Q: What does HSE03 give for Ho2O3 (P-3m1) (remark: not the ground state)?
A: The calculated electronic band gap is 5.13 eV.
Measurements on Ho2O3 (Ia-3) find a band gap of 5.3 eV.

Q: What does DFT-PBEsol give for the V3Cu(100) surface (Cmmm) (9.2 Å film)?
A: The calculated electronic band gap is 0.00 eV.

Task: estimate the HSEsol result for the (100) surface of TiAg4 (I4/m) (16.1 Å film).
Answer: calculated electronic band gap 0.00 eV

Q: What does HSE12 give for the Fe4Pd5(100) surface (I4/mmm) (8.0 Å film)?
A: The calculated electronic band gap is 0.00 eV.

Task: estimate the DFT-PBEsol result for the (101) surface of Sc2RuZn2 (I4/mmm) (12.6 Å film).
Answer: calculated electronic band gap 0.00 eV

Q: What does mTASK give for a 2D sheet of Mo3S2SeTe3 (Cm) (2 layers)?
A: The calculated electronic band gap is 0.81 eV.

Task: estimate the rev-vdW-DF2 result for selenious anhydride (Pmc21) (remark: doubtful: it relaxed to a cell whose proportions differ from the given one's by over 8%).
Answer: calculated electronic band gap 3.44 eV

Task: estimate the WC result for AgAlSiSe4 (I-4).
Answer: calculated electronic band gap 1.64 eV

Q: What does DFT (r2SCAN) give for the Zr2TaGe2(100) surface (P4/mbm) (3.5 Å film)?
A: The calculated electronic band gap is 0.00 eV.

Task: estimate the hybrid DFT (HSE06) result for the Zr3Ir2PdAl3(10-10) surface (P-62m) (6.2 Å film).
Answer: calculated electronic band gap 0.00 eV

Task: estimate the DFT (r2SCAN) result for the Zr5Rh4Cu(110) surface (P4/mmm) (9.3 Å film).
Answer: calculated electronic band gap 0.00 eV

Q: What does DFT (r2SCAN) give for CdIn2SnP4 (I-42m)?
A: The calculated electronic band gap is 0.90 eV.

Task: estimate the HSE12 result for the silver nickel oxide(001) surface (C2/c) (5.0 Å film).
Answer: calculated electronic band gap 1.54 eV

Task: estimate the MS0 result for a 2D sheet of LaTe2S (Cmcm) (1 layer).
Answer: calculated electronic band gap 0.00 eV

Q: What does DFT-PBEsol give for LaTaO4 (P2/c)?
A: The calculated electronic band gap is 3.86 eV.

Task: estimate the PBEsol+DMFT result for the Sc2Pd2Sn(100) surface (P4/mbm) (3.7 Å film).
Answer: calculated electronic band gap 0.00 eV

Task: estimate the HISS result for the FePt2Ni8(100) surface (C2/m) (6.2 Å film).
Answer: calculated electronic band gap 0.00 eV

Q: What does HSE12+SOC give for Y3Au2Ga (P4/mmm)?
A: The calculated electronic band gap is 0.00 eV.

Q: What does HISS+SOC give for a (001) slab of marrite (AgPbAsS3) (3.6 Å film)?
A: The calculated electronic band gap is 2.57 eV.

Q: What does HISS give for the Cs2AuMnBr6(100) surface (I4/mmm) (15.4 Å film)?
A: The calculated electronic band gap is 1.57 eV.

Task: estimate the LDA (VWN) result for a slab model of the (10-10) surface of MgPd3Cu2 (about 7 Å thick ({211} on the underlying cubic axes)).
Answer: calculated electronic band gap 0.00 eV

Q: What does HISS+SOC give for a sheet of TiGeTe4 (Cmc21) (2 layers)?
A: The calculated electronic band gap is 0.94 eV.

Task: estimate the hybrid DFT (HSE06) result for the TaW4(100) surface (I4/m) (7.1 Å film).
Answer: calculated electronic band gap 0.00 eV

Q: What does HISS give for the Sc6ReO12(11-20) surface (R-3) (9.2 Å film)?
A: The calculated electronic band gap is 2.74 eV.

Task: estimate the HSE12 result for Ca3Pd2Au (P4/mmm).
Answer: calculated electronic band gap 0.00 eV

Task: estimate the r2SCAN+D4 result for the ordered Ba0.5Sr0.5Te(11-20) surface (R3m) (4.7 Å film).
Answer: calculated electronic band gap 2.33 eV

Task: estimate the hybrid DFT (HSE06) result for the Hf3TiIn(110) surface (Cmcm) (8.1 Å film).
Answer: calculated electronic band gap 0.00 eV

Task: estimate the hybrid DFT (HSE06) result for the ZrTiGe(001) surface (I4/mmm) (14.8 Å film).
Answer: calculated electronic band gap 0.00 eV

Q: What does DFT-PBEsol give for the MnPd2In(110) surface (Fm-3m) (6.7 Å film)?
A: The calculated electronic band gap is 0.00 eV.

Task: estimate the hybrid DFT (HSE06) result for the TaWMo2(110) surface (P4/mmm) (6.7 Å film).
Answer: calculated electronic band gap 0.00 eV

Q: What does HISS give for the GeSi3C(11-20) surface (R-3m) (5.4 Å film)?
A: The calculated electronic band gap is 0.00 eV.

Q: What does HSEsol give for the BaO6Br2(110) surface (C2/c) (12.3 Å film)?
A: The calculated electronic band gap is 5.78 eV.